CCSD(T)//ωB97X-D3(BJ) predicts that the gas-phase dissociative ionization e⁻ + PH2(OSiMe3) → PH2⁺ + OSiMe3 + 2 e⁻ (remark: not checked against measurements) has a thermodynamic threshold energy at 0 K of 13.78 eV.
ωB97M-V//ωB97X-D3(BJ) gives the gas-phase EI fragmentation Ir(C2H4) + e⁻ → [C2H4]⁺ + Ir + 2e⁻ (remark: not checked against measurements; unsure, as CCSD(T) disagrees; includes a large, rough spin-orbit shift) a thermodynamic threshold energy at 0 K of 12.13 eV.
B2GP-PLYP-D3(BJ)//ωB97X-D3(BJ) predicts that electron-impact ion-pair formation from gas-phase SiCl2I2 giving SiCl2I⁺ and I⁻ (remark: not checked against measurements) has a thermodynamic threshold energy at 0 K of 7.62 eV.
B2GP-PLYP-D3(BJ)//ωB97X-D3(BJ) predicts that the appearance of H⁺ from gaseous FeH2 under electron impact (co-products: FeH + 2 e⁻) (remark: not checked against measurements; spin-contaminated) has a thermodynamic threshold energy at 0 K of 16.65 eV.